* KNa4Ba in P-6m2, Na-site Hf (site 1 of 3), doped with 12.5% hafnium: SCAN DOS within ~0.4 eV of E_F 0.914 states/eV per atom
* Bi2TiMoO8 in C2, neutral Ti-on-Bi antisite defect (site 2 of 2), 24-atom supercell, referenced to the pure elements: RPBE (remark: doubtful: it includes the strain energy of another functional's geometry) formation energy E_f -3.2 eV